Task: estimate the r2SCAN result for tetragonal Na$_2$Sr$_2$Zn [I4/mmm].
Answer: avg. Bader vol. (Na) 28.9 Å^3, avg. Bader vol. (Sr) 31.1 Å^3 and avg. Bader vol. (Zn) 67.2 Å^3

Task: estimate the r2SCAN result for Pt₂AuTe₃ [P3̄m1, trigonal].
Answer: avg. Bader vol. (Pt) 21.0 Å^3, avg. Bader vol. (Au) 23.5 Å^3 and avg. Bader vol. (Te) 25.5 Å^3

Task: estimate the r2SCAN result for tetragonal SrS$_3$ [P$\bar{4}$2$_1$m].
Answer: avg. Bader vol. (Sr) 18.5 Å^3 and avg. Bader vol. (S) 23.9 Å^3

Q: What does r2SCAN give for BaIrIn3 [I4mm]?
A: The avg. Bader vol. (Ba) is 27.5 Å^3, the avg. Bader vol. (Ir) is 29.3 Å^3 and the avg. Bader vol. (In) is 25.9 Å^3.